Simulation summary

| Formula | Case | Functional | Remark | Result |
|---|---|---|---|---|
| a-InGaZnO4 | O atom (bonded to 1 In, 1 Ga and 2 Zn; 2.92 Å from the defect) at an O vacancy holding one H (charge -1; as H on metal; the missing O was bonded to 2 In, 1 Ga and 1 Zn; nearest metals In at 1.6 Å, In at 2.0 Å, Zn at 2.2 Å, Ga at 3.3 Å and Ga at 3.4 Å) | LAK on r2SCAN geometries | such values missed their lab check; a learned potential made the glass; metals trap two of the electrons, and in HSE06 such forms are almost never as stable as charge +1 | ¹⁷O quadrupolar coupling constant C_Q 2.01 MHz |
| amorphous In-Ga oxide (In:Ga = 3:1) | O atom (neighbours In at 2.04 Å (which has 5 O), In at 2.13 Å (6 O), In at 2.14 Å (6 O), Ga at 2.34 Å (4 O); 2.54 Å from the defect) at an O vacancy holding two H (charge 0; as two H on metals; the missing O was bonded to 1 In and 2 Ga; nearest metals Ga at 1.9 Å, Ga at 2.0 Å, In at 2.3 Å, In at 3.2 Å and Ga at 3.2 Å) | LAK on r2SCAN geometries | such values missed their lab check; a learned potential made the glass | ¹⁷O quadrupolar coupling constant C_Q 2.04 MHz; ηQ 0.43 |
| non-crystalline Ga-Zn oxide of metal composition Ga:Zn = 1:1 | O atom (bonded to 2 Ga; 2.79 Å from the defect) at an O vacancy (charge 0; the missing O was bonded to 1 Ga and 3 Zn; nearest metals Zn at 1.5 Å, Ga at 1.7 Å, Zn at 1.8 Å, Zn at 2.5 Å and Ga at 3.3 Å) | r²SCAN | such values missed their lab check; a learned potential made the glass | ¹⁷O quadrupolar coupling constant C_Q -4.70 MHz; ηQ 0.89 |
| non-crystalline Ga-Zn oxide of metal composition Ga:Zn = 1:2 | O atom (bonded to 2 Ga and 1 Zn; 2.01 Å from the defect) at interstitial H (charge +1; as a hydroxyl; nearest metals Zn at 2.5 Å, Zn at 2.7 Å, Zn at 2.8 Å, Ga at 2.8 Å and Ga at 3.1 Å) | r²SCAN | such values missed their lab check; a learned potential made the glass; includes a lasting rearrangement of the glass | ¹⁷O quadrupolar coupling constant C_Q 3.94 MHz; ηQ 0.27 |
| a-In–Ga–Zn–O with cation ratio In:Ga:Zn = 10:1:1 | O atom (bonded to 4 In; 3.85 Å from the defect) at an O vacancy holding two H (charge +2; as one H on metal and a hydroxyl; the missing O was bonded to 3 In; nearest metals In at 1.8 Å, In at 2.3 Å, In at 2.3 Å, In at 3.2 Å and In at 3.6 Å) | r²SCAN | such values missed their lab check; a learned potential made the glass | ¹⁷O quadrupolar coupling constant C_Q 2.47 MHz; ηQ 0.09 |
| non-crystalline Ga-Zn oxide of metal composition Ga:Zn = 5:1 | O atom (bonded to 2 Ga and 2 Zn; to 2 Ga and 1 Zn without the defect; 3.70 Å from the defect) at an O vacancy holding one H (charge -1; as H on metal; the missing O was bonded to 2 Ga and 1 Zn; nearest metals Ga at 1.2 Å, Ga at 1.8 Å, Zn at 2.5 Å, Ga at 3.3 Å and Ga at 3.3 Å) | r²SCAN | such values missed their lab check; a learned potential made the glass; metals trap two of the electrons, and in HSE06 such forms are almost never as stable as charge +1 | ¹⁷O quadrupolar coupling constant C_Q -2.33 MHz; ηQ 0.71 |
| a-In–Ga–Zn–O with cation ratio In:Ga:Zn = 2:1:1 | O atom (bonded to 3 In and 1 Ga; 3.62 Å from the defect) at an O vacancy holding one H (charge -1; as H on metal; the missing O was bonded to 2 In and 1 Ga; nearest metals Ga at 1.5 Å, In at 1.7 Å, In at 2.3 Å, Ga at 3.8 Å and In at 3.9 Å) | r²SCAN | such values missed their lab check; a learned potential made the glass; metals trap two of the electrons, and in HSE06 such forms are almost never as stable as charge +1 | ¹⁷O quadrupolar coupling constant C_Q 2.92 MHz; ηQ 0.76 |
| non-crystalline In-Ga oxide of metal composition In:Ga = 1:2 | O atom (bonded to 1 In and 2 Ga; 3.08 Å from the defect) at an O vacancy holding one H (charge -1; as H on metal; the missing O was bonded to 2 In and 2 Ga; nearest metals Ga at 1.9 Å, Ga at 2.4 Å, In at 2.5 Å, In at 2.6 Å and In at 2.7 Å) | r²SCAN | such values missed their lab check; a learned potential made the glass; metals trap two of the electrons, and in HSE06 such forms are almost never as stable as charge +1 | ¹⁷O quadrupolar coupling constant C_Q 4.21 MHz; ηQ 0.68 |
| non-crystalline In-Ga oxide of metal composition In:Ga = 1:5 | O atom (bonded to 3 Ga; to 1 In and 2 Ga without the defect; 3.76 Å from the defect) at interstitial H (charge -1; as a hydroxyl; nearest metals Ga at 2.5 Å, In at 2.5 Å, Ga at 2.5 Å, Ga at 2.8 Å and In at 2.9 Å) | LAK on r2SCAN geometries | such values missed their lab check; a learned potential made the glass; metals trap two of the electrons, and in HSE06 such forms are almost never as stable as charge +1 | ¹⁷O quadrupolar coupling constant C_Q 5.09 MHz |
| a-Ga2O3 | O atom (bonded to 3 Ga; 3.96 Å from the defect) at interstitial H (charge +1; as a hydroxyl; nearest metals Ga at 2.5 Å, Ga at 2.7 Å, Ga at 2.8 Å, Ga at 2.8 Å and Ga at 2.8 Å) | HSE06 on r2SCAN geometries | such values missed their lab check; a learned potential made the glass | ¹⁷O quadrupolar coupling constant C_Q 5.33 MHz |
| non-crystalline In-Ga oxide of metal composition In:Ga = 2:1 | O atom (of a hydroxyl; neighbours Ga at 1.95 Å (which has 5 O), Ga at 2.03 Å (6 O), In at 2.32 Å (5 O); H at 0.994 Å; 0.99 Å from the defect) at interstitial H (charge +1; as a hydroxyl; nearest metals Ga at 2.5 Å, Ga at 2.6 Å, Ga at 2.6 Å, In at 2.8 Å and In at 2.9 Å) | r²SCAN | such values missed their lab check; a learned potential made the glass | ¹⁷O quadrupolar coupling constant C_Q -5.14 MHz; ηQ 0.81 |
| amorphous In-Ga-Zn oxide (In:Ga:Zn = 1:4:1) | O atom (bonded to 2 Ga and 1 Zn; 3.22 Å from the defect) at interstitial H (charge +1; as a hydroxyl; nearest metals In at 2.4 Å, Ga at 2.5 Å, Ga at 2.6 Å, Ga at 2.8 Å and Ga at 3.0 Å) | HSE06 on r2SCAN geometries | such values missed their lab check; a learned potential made the glass | ¹⁷O quadrupolar coupling constant C_Q 5.17 MHz |
| amorphous In-Ga-Zn oxide (In:Ga:Zn = 3:2:1) | O atom (bonded to 3 In and 1 Ga; 3.03 Å from the defect) at interstitial H (charge -1; as a hydroxyl; nearest metals Ga at 2.4 Å, Zn at 2.6 Å, In at 2.7 Å, Ga at 2.8 Å and In at 2.9 Å) | LAK on r2SCAN geometries | such values missed their lab check; a learned potential made the glass; it may ionize in a larger cell; metals trap two of the electrons, and in HSE06 such forms are almost never as stable as charge +1 | ¹⁷O quadrupolar coupling constant C_Q -2.00 MHz |
| a-In–Ga–Zn–O with cation ratio In:Ga:Zn = 2:3:1 | O atom (bonded to 2 Ga and 2 Zn; to 1 In, 2 Ga and 1 Zn without the defect; 1.84 Å from the defect) at an O vacancy holding one H (charge -1; as H on metal; the missing O was bonded to 1 In, 2 Ga and 1 Zn; nearest metals Zn at 1.5 Å, Ga at 1.8 Å, Ga at 2.1 Å, Zn at 2.6 Å and In at 3.6 Å) | LAK on r2SCAN geometries | such values missed their lab check; a learned potential made the glass; metals trap two of the electrons, and in HSE06 such forms are almost never as stable as charge +1 | ¹⁷O quadrupolar coupling constant C_Q 2.58 MHz |
| a-In2O3 | O atom (neighbours In at 2.01 Å (which has 5 O), In at 2.06 Å (5 O), In at 2.12 Å (6 O); 2.94 Å from the defect) at an O vacancy (charge +2; the missing O was bonded to 4 In; nearest metals In at 2.5 Å, In at 2.6 Å, In at 2.6 Å, In at 2.8 Å and In at 3.3 Å) | LAK on r2SCAN geometries | such values missed their lab check; a learned potential made the glass; the sign means little, as η is near 1 | ¹⁷O quadrupolar coupling constant C_Q -4.24 MHz; ηQ 0.93 |
| a-In–Ga–Zn–O with cation ratio In:Ga:Zn = 2:2:1 | O atom (bonded to 4 In at 2.10 to 2.18 Å), pristine structure from quench run 5 | HSE06 on r2SCAN geometries | such values missed their lab check; a learned potential made the glass | ¹⁷O quadrupolar coupling constant C_Q 3.61 MHz |